Calculated properties

Formula  Symmetry  System  Functional  Result
Ru$_{2}$CoNiSi$_{4}$  Cmmm  +0.5% biaxial strain parallel to (010)  LDA  computed band gap E$_{g}$ 0.00 eV
Fe$_{6}$AlGaB  P$\bar{6}$  magnetic ordering: ferromagnetic  PBEsol  volume per atom 11.0 Å3/atom
BC$_{2}$V$_{6}$  R$\bar{3}$  -  PBEsol  volume per atom 10.8 Å3/atom
CdZn$_{4}$SSe$_{4}$  I$\bar{4}$m2  -  PBEsol  volume per atom 22.8 Å3/atom